Computed values

## V3Cr4 in R3m, (11-20) surface, 6.1 Å film
r2SCAN results
work function φ: 4.88 eV

## NbVMn2, thin (110)-oriented layer, about 10 Å thick, with Re for the outermost Mn
r2SCAN results
work function φ: 4.92 eV

## tetragonal Ca5Zn4Ge(110) in P4/mmm, #123, 5.1 Å film
r2SCAN+SOC results
work function φ: 2.70 eV

## tetragonal Ta2NbSi2(100) in P4/mbm, #127, 6.7 Å film
LDA results
work function φ: 4.39 eV

## orthorhombic Ti3V(110) in Cmcm, #63, 10.8 Å film
SCAN+rVV10 results
work function φ: 3.46 eV

## rhombohedral BaZn2Al(11-20) in R-3m, #166, 8.8 Å film
r2SCAN results
work function φ: 3.19 eV

## Fe3Al2Si in P63/mmc, (10-10) surface, 8.3 Å film
PBEsol results
work function φ: 4.53 eV

## tetragonal Lu2Au2In(100) in P4/mbm, #127, 3.9 Å film
r2SCAN results
work function φ: 3.71 eV